Computed values

Within HISS, orthorhombic Ba2SnBi2(001) [#71] (5.1 Å film) (remark: doubtful: it includes the strain energy of another functional's geometry) is found to have an E_surf of 0.7 J/m2.